crystal	symmetry	case	functional	calculated smallest direct gap [eV]
TeSe₅	C2	-	HSE06@PBE	0.794
Ba2MgF6	-	(100) film, about 8 Å thick (on the ordered crystal's own axes)	DFT (LDA)	6.713
ZnBeGe₂As₄	I4̄	-	DFT (LDA)	0.681
HgCdS₂	I4̄2d	(1 1 0) surface, film thickness 8.3 Å	DFT-PBEsol	1.147